Computed values

At the LDA level, α-tin monoxide (space group P4/nmm) shows a mean density of states in a window of roughly ±0.2 eV centred on EF of 0.058 states/eV per atom.
At the PBEsol+SOC level, TiZrN2 (space group P4/mmm) (at p = 2 GPa) shows a mean density of states in a window of roughly ±0.2 eV centred on EF of 0.415 states/eV per atom and an avg. Fermi velocity vF of 7.360 10⁵ m/s.
At the MS2 level, L12 CuPt3 (space group Pm-3m) (+3.6% shear strain between [110] and [001]) shows a mean density of states in a window of roughly ±0.2 eV centred on EF of 0.756 states/eV per atom, an avg. Fermi velocity vF of 4.165 10⁵ m/s, a strain energy of 7.495 meV atom⁻¹ and a shear stress τ of 4.332 GPa.
At the r2SCAN level, Ga4N3Sb (space group P3m1) shows a mean density of states in a window of roughly ±0.2 eV centred on EF of 0.125 states/eV per atom.
At the PBE level, HfLu (space group P-6m2) (on the lattice of HfZr) shows a mean density of states in a window of roughly ±0.2 eV centred on EF of 1.244 states/eV per atom and an avg. Fermi velocity vF of 2.802 10⁵ m/s.
At the r2SCAN level, ZrTaCN (space group P4/mmm) shows a mean density of states in a window of roughly ±0.2 eV centred on EF of 0.314 states/eV per atom and an avg. Fermi velocity vF of 9.138 10⁵ m/s.
At the r2SCAN level, rock salt niobium carbide (space group Fm-3m) shows a mean density of states in a window of roughly ±0.2 eV centred on EF of 0.354 states/eV per atom and an avg. Fermi velocity vF of 8.436 10⁵ m/s.
At the PBEsol level, Pd2CuAl (space group P-6m2) (at p = 4 GPa) shows a mean density of states in a window of roughly ±0.2 eV centred on EF of 0.494 states/eV per atom.
According to WC, AgCu2Al3 (space group Fmm2) has a mean density of states in a window of roughly ±0.2 eV centred on EF of 0.304 states/eV per atom.
At the PBE level, L12 Pt3Fe (space group Pm-3m) (remark: not the ground state) shows a mean density of states in a window of roughly ±0.2 eV centred on EF of 1.123 states/eV per atom, an avg. Fermi velocity vF of 3.035 10⁵ m/s, a spin polarization near the Fermi level of -35.99 %, a Hill-averaged shear modulus GH of 80.42 GPa, a modulus of elasticity (Hill average) of 215.6 GPa and a stiffness matrix element C12 of 185.8 GPa.
At the LDA level, SiGe (space group I-4m2) (fixed SiSn cell) shows a mean density of states in a window of roughly ±0.2 eV centred on EF of 0.456 states/eV per atom.
According to PBE, HoCoCd2Ga3 (space group P-4m2) (biaxially strained by -1.5% in the (001) plane) has a mean density of states in a window of roughly ±0.2 eV centred on EF of 0.836 states/eV per atom, a spin polarization near the Fermi level of -36.65 %, a largest on-site spin moment of 3.591 Bohr magnetons, a strain energy of 3.222 meV atom⁻¹ and an average in-plane normal stress (+ tensile, − compressive) of -1.726 GPa.
According to LDA, NbPCl (space group P3m1) has a mean density of states in a window of roughly ±0.2 eV centred on EF of 0.772 states/eV per atom and an avg. Fermi velocity vF of 3.184 10⁵ m/s.
According to PBE, Pb2HgSeTe2 (space group I4mm) has a mean density of states in a window of roughly ±0.2 eV centred on EF of 0.434 states/eV per atom.
At the LDA+SOC level, RuSi2 (space group Fm-3m) shows a mean density of states in a window of roughly ±0.2 eV centred on EF of 0.739 states/eV per atom and an avg. Fermi velocity vF of 5.538 10⁵ m/s.
At the PBE level, Ag7In3 (space group C2) shows a mean density of states in a window of roughly ±0.2 eV centred on EF of 0.265 states/eV per atom.
At the PBE level, Ti4CN3 (space group Cmmm) (+0.5% biaxial strain in the (100) plane) shows a mean density of states in a window of roughly ±0.2 eV centred on EF of 0.377 states/eV per atom, a strain energy of 0.834 meV atom⁻¹ and an average in-plane normal stress (+ tensile, − compressive) of 2.849 GPa.
According to LDA, Ag2AuSn (space group Fm-3m) (on the lattice of Ag2NiSn) has a mean density of states in a window of roughly ±0.2 eV centred on EF of 0.218 states/eV per atom and an avg. Fermi velocity vF of 12.14 10⁵ m/s.
At the SCAN level, rock-salt ScS (space group Fm-3m) shows a mean density of states in a window of roughly ±0.2 eV centred on EF of 0.520 states/eV per atom and an avg. Fermi velocity vF of 7.446 10⁵ m/s.
According to r2SCAN, NbSb2 (niobium diantimonide) (space group C2/m) ((010) plane strained biaxially by -3.6%, remaining dimensions unchanged) has a mean density of states in a window of roughly ±0.2 eV centred on EF of 0.140 states/eV per atom, a strain energy of 56.18 meV atom⁻¹ and an average in-plane normal stress (+ tensile, − compressive) of -11.78 GPa.
According to PBE, CaZn2Sb2 (space group P-3m1) has a mean density of states in a window of roughly ±0.2 eV centred on EF of 0.039 states/eV per atom.
At the PBE level, Si2GeSn (space group P3m1) shows a mean density of states in a window of roughly ±0.2 eV centred on EF of 0.246 states/eV per atom.
At the PBEsol level, MoReTe4 (space group P-6m2) (at p = 3 GPa) shows a mean density of states in a window of roughly ±0.2 eV centred on EF of 0.576 states/eV per atom and a largest on-site spin moment of 0.000 Bohr magnetons.
At the PW91 level, ZrW2Mo (space group P2/m) (strained +3% in shear between [001] and [010]) shows a mean density of states in a window of roughly ±0.2 eV centred on EF of 0.779 states/eV per atom, an avg. Fermi velocity vF of 4.978 10⁵ m/s, a strain energy of 3.548 meV atom⁻¹ and a shear stress τ of 2.203 GPa.